DFT results

Within r²SCAN+D4, AsTeI (C2/m, no. 12) is found to have an energy of formation of -0.1 eV per atom.
Within r²SCAN+rVV10, caesium germanium iodide (Pmn2$_{1}$, no. 31) is found to have an energy of formation of -0.9 eV per atom.
Within r²SCAN, YCdSb (P4/nmm, no. 129) is found to have a density of 6.53 g/cm³, an energy above competing phases of 189 meV/atom, a cohesive energy of 3.32 eV/atom and a states at Fermi level of 0.28 per eV per atom.
LiNiH$_{3}$ (Cmcm, no. 63) was studied in r²SCAN, where its density equals 3.40 g/cm³, its energy above competing phases equals 77 meV/atom, its cohesive energy equals 2.86 eV/atom and its states at Fermi level equals 0.10 per eV per atom.